{"formula": "H-passivated Si(111) surface with one H bonded to each top-layer Si", "case": "band of the antisymmetric C-H stretch of CH3 bonded to C (6 modes per cell) at the reacting site after the step Si-H* + Hf(NEtMe)4 → Si-Hf(NEtMe)3* + HNEtMe, 1.2 nm² cell", "xc": "DFT-PBEsol", "remark": "the product may have lower forms", "mean length of the stretching bonds [Å]": 1.103}
{"formula": "amorphous SiO₂ surface model (OH coverage = 4.1 nm⁻²)", "case": "band of the antisymmetric C-H stretch of CH3 bonded to N (the lower in wavenumber of 2 such; 3 modes per cell) at the reacting site before the step O-H* + O-Hf(NEtMe)3* → (O)2Hf(NEtMe)2* + HNEtMe (earlier: Hf(NEtMe)4 binds at O-H and loses NEtMe as HNEtMe), 1.5 nm² cell", "xc": "rev-vdW-DF2", "remark": "one small patch, and a learned potential made the glass", "mean length of the stretching bonds [Å]": 1.109}